Calculated properties

1. alpha-Sn, biaxial ε_∥ = -1%, (111) plane: DFT (r2SCAN) near-Fermi-level density of states (DOS, window half-width ≈ 0.2 eV) 0.029 states/eV per atom, E_strained − E_unstrained 2.180 meV per atom, mean in-plane normal stress in the tension-positive convention -0.992 GPa
2. LaZnSi in I41md: r2SCAN+SOC near-Fermi-level density of states (DOS, window half-width ≈ 0.2 eV) 0.656 states/eV per atom
3. ZrHf2Ru3 in P4/mmm: AM05 near-Fermi-level density of states (DOS, window half-width ≈ 0.2 eV) 0.250 states/eV per atom
4. CoNiZnSi (cobalt nickel zinc silicide) in F-43m: DFT (PBEsol) near-Fermi-level density of states (DOS, window half-width ≈ 0.2 eV) 0.749 states/eV per atom, Fermi velocity averaged over the Fermi surface 3.685 10⁵ m/s, spin polarisation near the Fermi level -12.81 %, highest spin moment of any atom 0.233 Bohr magnetons
5. intermetallic Ag2Cu3Al2 in C2/m, uniaxial strain ∥ [001]: -3%: hybrid DFT (HSE06) near-Fermi-level density of states (DOS, window half-width ≈ 0.2 eV) 0.247 states/eV per atom, E_strained − E_unstrained 2.672 meV per atom, applied uniaxial stress (σ > 0 for tension) -0.993 GPa
6. Pb3InO (lead indium oxide) in Pm-3m: PBEsol+SOC near-Fermi-level density of states (DOS, window half-width ≈ 0.2 eV) 0.409 states/eV per atom
7. Mo2IrSi3 (molybdenum iridium silicide) in P4/mmm, biaxial ε_∥ = +2%, (110) plane: DFT (PBEsol) near-Fermi-level density of states (DOS, window half-width ≈ 0.2 eV) 0.642 states/eV per atom, E_strained − E_unstrained 10.64 meV per atom, mean in-plane normal stress in the tension-positive convention 5.923 GPa
8. Ge4PbC3 in P3m1, lattice fixed to that of Ge4SnC3: OFR2 (remark: doubtful) near-Fermi-level density of states (DOS, window half-width ≈ 0.2 eV) 0.213 states/eV per atom
9. intermetallic CdPdAu6 in I4/mmm, pressure: 6 GPa: r2SCAN+SOC near-Fermi-level density of states (DOS, window half-width ≈ 0.2 eV) 0.291 states/eV per atom
10. GeSi7C2 in R3m, pressure: 4 GPa: r2SCAN+SOC near-Fermi-level density of states (DOS, window half-width ≈ 0.2 eV) 0.079 states/eV per atom
11. intermetallic Mg4YSc3Ir2 in Amm2, biaxial ε_∥ = -2.25%, (010) plane: hybrid DFT (HSE06) near-Fermi-level density of states (DOS, window half-width ≈ 0.2 eV) 0.315 states/eV per atom, E_strained − E_unstrained 4.922 meV per atom, mean in-plane normal stress in the tension-positive convention -1.740 GPa
12. PtGe (platinum germanide) in P3m1, lattice fixed to that of SnGe: DFT (PBEsol) near-Fermi-level density of states (DOS, window half-width ≈ 0.2 eV) 0.895 states/eV per atom